{"formula": "Al₂SiO₅", "sg": "Pnnm", "xc": "HSE06 hybrid DFT", "calculated minimum direct energy gap [eV]": 6.831, "observed": "band gap 9.2 eV (andalusite, 300 K, normal-incidence specular reflectance)"}
{"formula": "Ti2S2TeSe", "sg": "Pmc21", "case": "on the lattice of Sn2S2TeSe", "xc": "r2SCAN+D3(BJ)", "calculated minimum direct energy gap [eV]": 0.378}
{"formula": "Li2PbNb2O7", "sg": "I4/mmm", "xc": "TASK", "calculated minimum direct energy gap [eV]": 3.068}
{"formula": "K₂PtC₆N₆", "sg": "P3̄1m", "xc": "GW (G0W0@HSE06)", "calculated minimum direct energy gap [eV]": 9.759}
{"formula": "ordered MoSSe₀.₅Te₀.₅", "case": "2D sheet, in-plane strain: +0.8%, biaxial", "xc": "MGGAC", "calculated minimum direct energy gap [eV]": 1.465}
{"formula": "Ga₂Al₄P₃As₃", "sg": "Cm", "xc": "HSE06 hybrid DFT", "calculated minimum direct energy gap [eV]": 2.193}
{"formula": "C₆H₈B₂O₄", "sg": "P1̄", "case": "+1.2% (010) biaxial strain", "xc": "N12-SX", "calculated minimum direct energy gap [eV]": 4.440}
{"formula": "2H-CuAlO₂", "xc": "HSEsol", "calculated minimum direct energy gap [eV]": 3.910}
{"formula": "C₂₆H₂₈N₄O₂", "sg": "P2₁/c", "xc": "GW (G0W0@PBE)", "calculated minimum direct energy gap [eV]": 3.413}
{"formula": "potassium lithium arsenide (K₂LiAs)", "sg": "Cmcm", "xc": "B3LYP", "calculated minimum direct energy gap [eV]": 2.070}
{"formula": "strontium calcium tin silicide (Sr₆Ca₆SnSi₅)", "sg": "P6̄", "xc": "HSE06 hybrid DFT", "calculated minimum direct energy gap [eV]": 0.373}
{"formula": "C₂₆H₁₆O₂", "sg": "P2₁/c", "xc": "HSE06+D3", "calculated minimum direct energy gap [eV]": 2.639}